Computed values

Formula & Symmetry & System & Method & Calculated band gap [eV] & expt. \\
\hline
NiAs-type MgTe & P6$_3$/mmc, no. 194 & - & TASK & 2.79 & MgTe (phase not stated): band gap = 3.5 eV (approximate value) \\
CaScSe$_2$ & R$\bar{3}$m, no. 166 & - & PBEsol & 0.00 & - \\
KNa$_2$MgH$_5$ & Immm, no. 71 & - & PBE0-1/3 & 5.22 & - \\
Ba$_3$P$_2$O$_2$Se$_6$ & P$\bar{3}$m1, no. 164 & -1.5% (0001) biaxial strain & HSE06 & 1.92 & - \\